DFT results

[DD-PBE0 on HSE06 geometries] w-AlN, O(N)-Sc(Al) associate, charge 0, spin 1/2, about C1 symmetry, nucleus: Sc with 3 N at 2.02 to 2.13 Å and 1 O at 2.14 Å, part of the defect and with the most spin: integrated spin magnetization in the atom's Voronoi volume = 0.374 electrons
[DFT-HSE06] hafnon (HfO4Si), Y(Hf)-H(i) associate, charge -1, spin 1/2, about C1 symmetry, nucleus: Y with 8 O at 2.22 to 2.41 Å and 1 H at 2.71 Å, part of the defect, 2.71 Å from the atom with the most spin (remark: this charge is never the stable one): integrated spin magnetization in the atom's Voronoi volume = -0.004 electrons, atomic s spin population ρs (PAW sphere) = -0.001 electrons, PAW-sphere p spin population of the atom = -0.002 electrons, d-projected spin magnetization within the atom's PAW sphere = -0.004 electrons, atomic f spin population ρf (PAW sphere) = -0.001 electrons
[r2SCAN on HSE06 geometries] o-HfO2 (space group Pca21, orthorhombic), La(Hf)-H(i) associate, charge +1, spin 1/2, about C1 symmetry, nucleus: Hf with 7 O at 2.02 to 2.29 Å, 2.09 Å from the atom with the most spin (remark: a lower, rearranged state exists; the electron may be partly the host's own): integrated spin magnetization in the atom's Voronoi volume = -0.010 electrons
[r2SCAN on HSE06 geometries] orthorhombic N2OSi2 (space group Cmc21, orthorhombic), silicon-site vanadium, charge -2, spin 3/2, about C1 symmetry, nucleus: V with 1 O at 1.92 Å and 3 N at 2.04 to 2.05 Å, part of the defect and with the most spin: integrated spin magnetization in the atom's Voronoi volume = 2.572 electrons